r2SCAN+rVV10 run on atomic F adsorbed on fluorinated wurtzite ZnO(0001), with 5.6 bridging F per nm², 0.92/nm² coverage (remark: the program warned about an electronic state; a self-trapped state could be lower; the gap nearly closes, so it's sensitive to the cell and method; the slab has an unscreened polarization field) finished: Bader charge on the adsorbate (net, positive for electron loss) = -0.77 e, adsorbate-induced shift of the vacuum level = 0.43 eV, absolute Hirshfeld spin moment of the adsorbate = 0.00 μ_B
rev-vdW-DF2 run on CH3NHCH2 adsorbed on Ru(0001) finished: Bader charge on the adsorbate (net) = -0.15 e, adsorbate-induced work function change, one adsorbate per 1.02 nm² = -0.98 eV, upper end of the adsorbate's harmonic vibrational spectrum = 3327 cm^-1
rev-vdW-DF2 run on H adatom on Mo(321) already carrying 5.4 C atoms/nm², in-plane cell area 1.11 nm² (remark: the surface itself rearranges; the layer rearranges into a lower form than its reference; the layer has a lower arrangement that the search missed) finished: Bader charge on the adsorbate (net) = -0.46 e, Δφ on adsorption = 0.11 eV, upper end of the adsorbate's harmonic vibrational spectrum = 1342 cm^-1
rev-vdW-DF2 run on tmeda adsorbed on Si-terminated CoSi2(111) precovered with 2.7 Co per nm², 1.12 nm² cell, tmeda: tetramethylethylenediamine finished: Bader charge on the adsorbate (net) = 0.13 e, Δφ on adsorption = -1.68 eV, upper end of the adsorbate's harmonic vibrational spectrum = 3048 cm^-1
r2SCAN+rVV10 run on ZnMe2 adsorbed on TiN(111), with a full layer of NH in the places of the next N, not dissociated, surface concentration 1.08E14 cm-2 (remark: an idealized termination) finished: Bader charge on the adsorbate (net, positive for electron loss) = 0.00 e, ΔΦ = 0.12 eV
rev-vdW-DF2 run on H2 adsorbed on the silicon-terminated (112) face of tetragonal MoSi2 already covered with 9.7 hydrogen atoms per square nanometer, in-plane cell area 1.24 nm² finished: Bader charge on the adsorbate (net) = -0.01 e, Δφ on adsorption = -0.01 eV, upper end of the adsorbate's harmonic vibrational spectrum = 4261 cm^-1
r2SCAN+rVV10 run on HCl adsorbed on hydroxylated bixbyite Y2O3(111) with 3.1 × 10¹⁴ bridging OH per cm², not dissociated, surface concentration 0.52E14 cm-2 (remark: at best metastable, as a reacted form is lower in r2SCAN+rVV10) finished: Bader charge on the adsorbate (net, positive for electron loss) = -0.02 e, adsorbate-induced shift of the vacuum level = -0.15 eV
rev-vdW-DF2 run on CHNH adsorbed on Al-terminated γ-TiAl(110) finished: Bader charge on the adsorbate (net) = -1.94 e, adsorbate-induced work function change, one adsorbate per 1.37 nm² = -0.23 eV, upper end of the adsorbate's harmonic vibrational spectrum = 3370 cm^-1
r2SCAN+rVV10 run on clean p(2×2) Ge(100) with tilted (buckled) surface dimers and adsorbed WOCl4, not dissociated, surface concentration 0.78E14 cm-2 (remark: at best metastable, as a reacted form is lower in r2SCAN+rVV10) finished: Bader charge on the adsorbate (net, positive for electron loss) = -0.85 e, adsorbate-induced shift of the vacuum level = 0.78 eV
r2SCAN+rVV10 run on AsH3 adsorbed on α-cristobalite SiO2(101) with 4.9 single silanols per nm², coverage 0.61 per nm², intact finished: Bader charge on the adsorbate (net, positive for electron loss) = 0.04 e, adsorbate-induced shift of the vacuum level = -0.17 eV
rev-vdW-DF2 run on H adatom on Ir(211) already carrying 3.7 O atoms/nm², in-plane cell area 1.09 nm² finished: Bader charge on the adsorbate (net) = -0.12 e, Δφ on adsorption = 0.04 eV, upper end of the adsorbate's harmonic vibrational spectrum = 1436 cm^-1
r2SCAN+rVV10 run on SiH3(NMe2) adsorbed on bare Si(100), with buckled dimers (p(2×2)), not dissociated, surface concentration 0.85E14 cm-2 (remark: at best metastable, as a reacted form is lower in r2SCAN+rVV10) finished: Bader charge on the adsorbate (net, positive for electron loss) = -0.16 e, adsorbate-induced shift of the vacuum level = -1.01 eV
rev-vdW-DF2 run on Rh(cyclo[CH2CHCHCHCHCH])(MeCp) adsorbed on Rh(111) finished: Bader charge on the adsorbate (net) = -0.29 e, adsorbate-induced work function change, one adsorbate per 1.57 nm² = -1.21 eV, upper end of the adsorbate's harmonic vibrational spectrum = 3080 cm^-1
rev-vdW-DF2 run on cyclo[CH(Si)CHCHCHCH]/NiSi2(111) adsorption system (Si-terminated surface) finished: Bader charge on the adsorbate (net) = -0.94 e, adsorbate-induced work function change, one adsorbate per 1.15 nm² = -0.43 eV, upper end of the adsorbate's harmonic vibrational spectrum = 3098 cm^-1
rev-vdW-DF2 run on CH2CHNH* on Al/Ni-terminated NiAl(110) finished: Bader charge on the adsorbate (net) = -0.94 e, adsorbate-induced work function change, one adsorbate per 0.94 nm² = -0.72 eV, upper end of the adsorbate's harmonic vibrational spectrum = 3334 cm^-1
rev-vdW-DF2 run on SiH2N(CH3)2* on Ni/Si-terminated NiSi(111) finished: Bader charge on the adsorbate (net) = -0.12 e, adsorbate-induced work function change, one adsorbate per 1.16 nm² = -0.84 eV, upper end of the adsorbate's harmonic vibrational spectrum = 3034 cm^-1